Within DFT (PBEsol), Ni4SiGe3 (Pm) (+2% uniaxial strain along [010], other dimensions held) is found to have a density of states N(E) averaged over approximately EF ± 0.2 eV of 0.280 states/eV per atom, an E_strained − E_unstrained of 3.445 meV per atom and a uniaxial normal stress (compression negative) of 4.143 GPa.